- (101) surface of α-cristobalite SiO2 with 4.9 F/nm², ligand transfer F* + BI3 → I* + BFI2, which hands I to a top Si atom (originally bonded to 3 O and 1 F), 1.63 nm² cell: rev-vdW-DF2//r2SCAN+rVV10 (remark: not checked against measurements) E_ads of the reactant prior to reaction (more negative = stronger binding) -0.33 eV, reaction energy from the separated reactants to the separated products -0.05 eV, reaction energy from the separated reactants to the adsorbed products, before desorption -0.37 eV, desorption energy (E_des) of the gas-phase product 0.32 eV